Calculated properties

Crystal  Space group  Case  Theory  Remark  Result
Si  -  defect pair of a tin substitutional and a sulfur substitutional, charge +1, spin 1/2, about C3v symmetry, nucleus: Si with 4 Si at 2.35 to 2.37 Å, 3.76 Å from the atom with the most spin, mean of 6 alike  PBEsol on HSE06 geometries  probably depends on the cell's size  spin-up minus spin-down electron count in the atom's Voronoi cell 0.012 electrons
HfO2  Pca21  Al on Hf's site next to Ta on Hf's site, charge -1, spin 1/2, about C1 symmetry, nucleus: Hf with 7 O at 2.02 to 2.28 Å, 3.42 Å from the atom with the most spin  r2SCAN on HSE06 geometries  the electron may be partly the host's own  spin-up minus spin-down electron count in the atom's Voronoi cell 0.009 electrons
HfSiO4  I41/amd  La on Hf's site next to Ti on Hf's site, charge +1, spin 1, about C1 symmetry, nucleus: Ti with 7 O at 1.91 to 2.10 Å, part of the defect, 3.03 Å from the atom with the most spin  HSE06  -  spin-up minus spin-down electron count in the atom's Voronoi cell -0.005 electrons; integrated d spin density inside the atomic PAW sphere -0.004 electrons
monoclinic ZrO2  P2_1/c, #14  defect pair of an oxygen vacancy and niobium at the zirconium position, charge 0, spin 1/2, on the O site with 4 Zr at a mean 2.21 Å, about C1 symmetry, nucleus: Zr with 6 O at 2.03 to 2.31 Å, 3.35 Å from the atom with the most spin  HSE06  -  spin-up minus spin-down electron count in the atom's Voronoi cell -0.004 electrons; site-projected net spin of s character (PAW sphere) -0.001 electrons; integrated d spin density inside the atomic PAW sphere 0.001 electrons
4H-SiC  -  defect pair of phosphorus at the silicon position and chlorine at the carbon position, 4H polytype, charge -1, spin 1/2, on the hexagonal site of C and the quasi-cubic site of Si, about C1 symmetry, nucleus: P with 3 C at 1.80 to 1.81 Å and 3 Si at 2.47 to 2.48 Å, part of the defect, 4.19 Å from the atom with the most spin  r2SCAN on HSE06 geometries  -  spin-up minus spin-down electron count in the atom's Voronoi cell 0.004 electrons
GaP  -  hafnium at the gallium position, charge 0, spin 1/2, about D2 symmetry, nucleus: P with 3 Ga at 2.35 to 2.36 Å and 1 Hf at 2.49 Å, 2.49 Å from the atom with the most spin, mean of 4 alike  HSE06  -  spin-up minus spin-down electron count in the atom's Voronoi cell 0.033 electrons; site-projected net spin of s character (PAW sphere) -0.003 electrons; p-projected spin magnetization within the atom's PAW sphere -0.013 electrons; integrated d spin density inside the atomic PAW sphere 0.010 electrons
rutile SnO2  P4_2/mnm, #136  defect pair of gallium at the tin position and aluminum at the tin position, charge -1, spin 1/2, about Cs symmetry, nucleus: Sn with 6 O at 2.06 to 2.09 Å, 4.75 Å from the atom with the most spin  HSE06  -  spin-up minus spin-down electron count in the atom's Voronoi cell -0.001 electrons
ZrHfO4  Pc, #7  defect pair of tantalum at the hafnium position and lanthanum at the hafnium position, polar orthorhombic phase, Hf and Zr in alternate (001) planes, charge +1, spin 1/2, about C1 symmetry, nucleus: Ta with 7 O at 1.87 to 2.27 Å, part of the defect, 3.75 Å from the atom with the most spin  DD-PBE0 on HSE06 geometries  a lower, rearranged state exists  spin-up minus spin-down electron count in the atom's Voronoi cell 0.000 electrons
InP  -  defect pair of an indium vacancy and silicon at the indium position, charge -1, spin 1/2, about C1 symmetry, nucleus: In with 4 P at 2.54 to 2.61 Å, 2.55 Å from the atom with the most spin  HSE06  -  spin-up minus spin-down electron count in the atom's Voronoi cell 0.005 electrons; site-projected net spin of s character (PAW sphere) -0.004 electrons; p-projected spin magnetization within the atom's PAW sphere -0.004 electrons; integrated d spin density inside the atomic PAW sphere 0.009 electrons
A-type La2O3  -  cobalt at the lanthanum position, charge -1, spin 3/2, about C3v symmetry, nucleus: La with 8 O at 2.35 to 3.24 Å, 5.32 Å from the atom with the most spin  PBEsol on HSE06 geometries  -  spin-up minus spin-down electron count in the atom's Voronoi cell 0.004 electrons
beta-Si3N4  P63/m  interstitial Rh, charge 0, spin 1/2, about C1 symmetry, nucleus: Si with 4 N at 1.74 to 1.76 Å, 2.52 Å from the atom with the most spin  HSE06  -  spin-up minus spin-down electron count in the atom's Voronoi cell -0.007 electrons; site-projected net spin of s character (PAW sphere) -0.001 electrons; p-projected spin magnetization within the atom's PAW sphere -0.002 electrons; integrated d spin density inside the atomic PAW sphere -0.001 electrons
rutile (TiO2)  -  molybdenum at the titanium position, charge +1, spin 1/2, about Cs symmetry, nucleus: Ti with 6 O at 1.94 to 2.01 Å, 3.6 Å from the atom with the most spin, mean of 2 alike  HSE06  its structure isn't quite that of the measured centre  spin-up minus spin-down electron count in the atom's Voronoi cell 0.012 electrons; site-projected net spin of s character (PAW sphere) 0.001 electrons; p-projected spin magnetization within the atom's PAW sphere 0.001 electrons; integrated d spin density inside the atomic PAW sphere 0.011 electrons